First-principles data

compound  space group  case  theory  electron work function [eV]  measured
BeRu2W(210) surface  Fm-3m  -  DFT-r2SCAN  4.29  -
ZnAgTb2(103) surface  P4/mmm  -  r2SCAN+rVV10  3.44  -
Co6Y12Si(111) surface  Im-3  -  DFT-r2SCAN  3.42  -
SnNi5Pr(10-10) surface  P6_3/mmc  -  DFT-r2SCAN  4.24  -
TiCu3  Pmmn  (102) surface  DFT-r2SCAN  4.33  -
PdTiSi(210) surface  Pnma  -  DFT-r2SCAN  4.57  -
C14 Ni3Nb2Si(10-10) surface  -  -  DFT-r2SCAN  4.26  -
RuCoNb(001) surface  Imma  -  DFT-r2SCAN  4.02  -
NaCl-type InAs(110) surface  -  -  DFT-r2SCAN  4.51  InAs (F-43m): work function 4.9 eV (single crystal, (110) face, cleaved facet)
Al8NiHo2(113) surface  P4/mmm  no spin  DFT-r2SCAN  4.21  -
ZnCuSc(010) surface  Amm2  -  DFT-r2SCAN  4.18  -
β-FeB  Pnma  (210) surface  DFT-r2SCAN  5.03  FeB (Pnma): work function 3.6 eV
Lu2Co2Al  Immm  (114) surface  DFT-r2SCAN  3.46  -
NiAs-type CrSb(10-10) surface  -  -  DFT-r2SCAN  4.97  -
RhTa3(111) surface  Pm-3n  -  DFT-PBEsol  3.99  -
Ni2ZrCaAs2(0001) surface  P-3m1  no spin  r2SCAN+rVV10  2.30  -
Tb6HgSe4  Cmcm  (013) surface  r2SCAN+rVV10  3.65  -
In3Te2  R-3m  (01-18) surface  DFT-r2SCAN  4.35  -
Ti3ZrN4(01-18) surface  R-3m  -  DFT-r2SCAN  2.57  -
Cr2Hf2C3(101) surface  C2/m  -  DFT-r2SCAN  3.78  -
Ni3Al15Ge4  Im-3m  (411) surface, no spin  DFT-r2SCAN  4.19  -
ZnMn3La2Ge4(001) surface  P4_2/mcm  -  DFT-r2SCAN  2.50  -
TlSb(100) surface  C2/m  -  RPBE  3.15  -
AuIn2  Fm-3m  (110) surface  r2SCAN+rVV10  4.42  -